Calculations on a Si(C)-Mg(Si) pair in 4H-SiC (4H polytype, charge 0, on the Si site with 4 C at 1.88 to 1.89 Å and the C site with 4 Si at 1.89 Å, atom: Mg with 4 C at 2.02 to 2.25 Å and 4 Si at 2.44 to 2.55 Å, part of the defect) with r2SCAN ΔSCF (remark: such values missed their lab check, which had only other elements; the frozen core may make Mg's shifts 10 to 20% too large) yield a core-level Mg 2p binding-energy shift (relative to Mg on Si's site at charge -2) of 1.48 eV, an initial-state part of the Mg 2p shift (relative to Mg on Si's site at charge -2) of 1.63 eV and a final-state (screening) part of the Mg 2p shift (relative to Mg on Si's site at charge -2) of -0.15 eV.